Simulation summary

G₀W₀@r2SCAN, before the exciton predicts that Cd7LiO32PdRh15 [R3m] has a one-shot GW bandgap before subtracting the exciton binding energy of 1.05 eV.
G₀W₀@r2SCAN, before the exciton predicts that CaLi2O2 [P-3m1] has a one-shot GW bandgap before subtracting the exciton binding energy of 7.72 eV.